V2Ta3K3O14 [P31m, no. 157] by r²SCAN → ΔHf -2.81 eV/atom
CaYTe2 [P4/mmm] by r2SCAN+rVV10 → ΔHf -1.72 eV/atom
NaCaP [Pnma] by PBEsol → ΔHf -0.81 eV/atom
MgTaO5PF2 [Cmce, no. 64] by r²SCAN → ΔHf -3.01 eV/atom
Cd2PtBa [Cmcm, no. 63] by r²SCAN → ΔHf -0.60 eV/atom
Pb6TlS7 [R-3, no. 148] by PBEsol → ΔHf -0.49 eV/atom
Ga2ICl7 [C2, no. 5] by r2SCAN+rVV10 → ΔHf -1.11 eV/atom
Co2BaGeAs [I4mm, no. 107] by r²SCAN → ΔHf -0.48 eV/atom
BaZn(CO3)2 [R-3c] by r²SCAN → ΔHf -1.99 eV/atom
CsCl-type thallium(I) iodide [Pm-3m, no. 221] by r2SCAN+rVV10 → ΔHf -0.71 eV/atom; vs observed: TlI (Cmcm): formation enthalpy = -123.9 kJ/mol, or -0.6421 eV/atom (298 K)
Pb2BrCl3 [P-4m2, no. 115] by r²SCAN → ΔHf -1.29 eV/atom
Ac2GeTe7 [Cmm2, no. 35] by vdW-DF3-opt2 → ΔHf -0.86 eV/atom
CdMgCaN2 [P3m1, no. 156] by r²SCAN → ΔHf -0.55 eV/atom
NbTaS2Cl2 [Pm, no. 6] by vdW-DF-cx → ΔHf -1.32 eV/atom
Hg3AlOF7 [Cm] by r2SCAN+D4 → ΔHf -2.15 eV/atom
Th4Ge3 [I-43d, no. 220] by r²SCAN → ΔHf -0.76 eV/atom